Calculations on a (001)-oriented GdRu₂B₂ surface (No. 70) (4.9 Å thick) with PBEsol+U+SOC yield a work function Φ of 3.44 eV.

With HSE06, we obtain for a (010)-oriented AgTeSe₄ surface (No. 13) (7.9 Å thick) a work function Φ of 5.88 eV.

Calculations on the (100) surface of Ta2VRu5 (Pbam) (5.3 Å film) with r2SCAN+SOC yield a work function Φ of 4.22 eV.

With HSE06, we obtain for a (001)-oriented PdSbF₆ surface (No. 225) (4.2 Å thick) a work function Φ of 6.66 eV.

Calculations on a (001)-oriented Te surface (No. 221) (9.5 Å thick) with r²SCAN yield a work function Φ of 4.47 eV. Experiment gives Te (hexagonal, P3121) a work function of 4.95 eV.

Calculations on the (110) surface of Au2GaSb (I-42d) (11.2 Å film) with rMS-RPBEl (remark: doubtful: the cells may differ in a second way, such as a distortion that only some of them made, so their differences needn't come from the stated change) yield a work function Φ of 4.47 eV.

With PBEsol, we obtain for a (100)-oriented CaCl2-type PtO₂ surface (13.4 Å thick) a work function Φ of 6.73 eV.

With r²SCAN, we obtain for a (110)-oriented ZrRhZnIn surface (No. 216) (9.1 Å thick) a work function Φ of 4.17 eV.

Calculations on a (110) surface slab of ScNi (≈9-Å-thick layer) with LDA yield a work function Φ of 3.66 eV.

Calculations on a (001)-oriented PdIn surface (No. 198) (10.4 Å thick) with TM yield a work function Φ of 4.34 eV.

With r2SCAN+SOC, we obtain for a (110)-oriented Ti₄TaAl₅ surface (No. 123) (7.9 Å thick) a work function Φ of 4.11 eV.

Calculations on a (001)-oriented Ti₂CrCN₂ surface (No. 71) (13.3 Å thick) with PBEsol yield a work function Φ of 3.33 eV.

Calculations on a (110)-oriented Sc₂Ag₃ surface (No. 139) (7.4 Å thick) with HSE06 yield a work function Φ of 3.90 eV.

Calculations on a neutral Mn-site vacancy (VMn) in a sheet of Mg₂MnI₆ (calculated in a cell of 36 atoms) with vdW-DF-C09 yield a work function Φ of 6.05 eV.

Calculations on a (110)-oriented UAs surface (No. 221) (7.3 Å thick) with r²SCAN yield a work function Φ of 3.69 eV.

Calculations on a (110)-oriented Sc₂CuS surface (No. 63) (10.5 Å thick) with r2SCAN+D3(BJ)-ATM yield a work function Φ of 2.96 eV.

With BLYP, we obtain for a (100)-oriented Ag₂Cu₅ surface (No. 139) (5.5 Å thick) a work function Φ of 3.95 eV.

Calculations on a (112̄0)-oriented Pd₂Cu₇ surface (No. 162) (9.0 Å thick) with HISS yield a work function Φ of 4.54 eV.

With r2SCAN+rVV10, we obtain for the (110) surface of Ta2CN (Cmc21) (4.1 Å film) a work function Φ of 3.16 eV.

Calculations on a (100)-oriented HfGe₂BiO₈ surface (No. 119) (3.4 Å thick) with PBEsol (remark: doubtful) yield a work function Φ of 7.08 eV.

Calculations on a (100)-oriented ScAlGe surface (No. 129) (7.7 Å thick) with BEEF-vdW yield a work function Φ of 3.96 eV.

Calculations on a (100)-oriented SrNi₂P₂ surface (No. 139) (15.6 Å thick) with PBEsol yield a work function Φ of 3.81 eV.

With LDA, we obtain for a (101̄0)-oriented Y₃RhGa₃Sn₂ surface (No. 189) (12.4 Å thick) a work function Φ of 3.27 eV.

With r²SCAN, we obtain for a (112̄0)-oriented LaTaSi₃ surface (No. 194) (12.4 Å thick) a work function Φ of 4.39 eV.